Calculated properties

With r²SCAN, we obtain for near-interface N_Si–H complex in SiO2/Si(001) model 2 (d_int = 0.8 Å (in a-SiO2, from interface #1)) (remark: one site in one model; one charge is only metastable; includes a wider rearrangement of the stack; its depth differs with its charge; the same calculation in HSE06 missed its lab check) an Et − Ev (0/-1), Si of 3.48 eV and an Et − Ev (0/-2), Si of 2.20 eV.